DFT results

At the rVV10 level, PO2 in C2, no. 5 shows a volume of 15.7 Å³ per atom.
According to rSCAN, Pb2SbAsO4I2 in Amm2, no. 38 has a volume of 21.3 Å³ per atom.
At the WC level, La2GaAl2Ge in P-6m2 shows a formation energy of -0.67 eV per atom.
According to PBE0, ordered Mg0.75Zn0.25Te in P-43m, no. 215 has a calculated band gap of 3.37 eV.
At the PBEsol level, tantala in Cmmm, no. 65 shows a longest distance from Ta to its first shell of neighbours of 2.196 Å.
According to PBEsol, the silver zinc vanadium oxide AgZnVO4 in I-4, no. 82 has a mean electron effective mass of 1.35 electron masses.
At the RPA@PBEsol level, HfRu4Pt in F-43m (remark: doubtful: it includes the strain energy of another functional's geometry) shows a formation energy of 0.04 eV per atom.
At the PBEsol level, ordered K0.75Rb0.25F in Cmmm, no. 65 shows a static dielectric constant of 6.6.
According to r2SCAN, the titanium tantalum silicide TiTa3Si2 in Fmm2, no. 42 (biaxial ε∥ = +1%, (001) plane) has a density of states within about 0.2 eV of the Fermi level of 0.572 states/eV per atom, an energy relative to the unstrained cell of 4.168 meV/atom and a mean in-plane stress, positive in tension of 4.094 GPa.
According to r2SCAN, the tantalum zirconium silicide Ta2ZrSi6 in C222, no. 21 has a resistivity at 300 K of 15.6 μΩ cm.
According to LDA, the calcium gold selenide CaAu2Se2 in P-3m1, no. 164 (remark: without LO-TO splitting) has a highest zone-center phonon frequency of 183 cm⁻¹.
According to PET-OMat-S (machine-learned potential), MgRuZn in Imma has a volume of 16.1 Å³ per atom.
According to HSE06+D3, HOF in P2_12_12_1, no. 19 has a calculated band gap of 6.44 eV.
At the PET-OMAD-S (machine-learned potential) level, AgGaC4P2N2 in Cmm2, no. 35 (remark: without LO-TO splitting) shows a highest zone-center phonon frequency of 2241 cm⁻¹.
According to HSE06, Lu2PtAl3 intermetallic in R-3m, no. 166 has a density of states within about 0.2 eV of the Fermi level of 0.483 states/eV per atom.
According to PBEsol, ordered Ga2Te1.5Se1.5 in P1, no. 1 has a volume of 27.7 Å³ per atom.
According to r2SCAN, the cadmium mercury magnesium sulfide CdHgMg4S6 in P3m1, no. 156 has a calculated smallest direct gap of 1.562 eV.
According to r2SCAN, the titanium vanadium tungsten nitride TiVWN3 in P-6, no. 174 has a volume of 9.4 Å³ per atom.
At the r2SCAN level, Ge7C in Cm, no. 8 shows a mean distance from the Ge site to its first shell of neighbours of 2.366 Å.
According to r²SCAN+rVV10, ScZrFeCo intermetallic in P4mm, no. 99 has a volume of 15.2 Å³ per atom.
According to HSE06, Au2HPS4 in P1, no. 1 has a calculated smallest direct gap of 3.188 eV.
At the HSEsol level, Ca2ScTaO6 in P4/mmm shows a calculated band gap of 4.41 eV.
At the r2SCAN level, hexagonal-diamond Ge in P63/mmc (-1% uniaxial strain along [1-100]) (remark: doubtful: the gap is so narrow that the bands may be crossed or inverted) shows a calculated band gap of 0.10 eV.
According to MS1, YCdGa intermetallic in P6_3mc, no. 186 (P = 4 GPa) has a density of states within about 0.2 eV of the Fermi level of 0.164 states/eV per atom.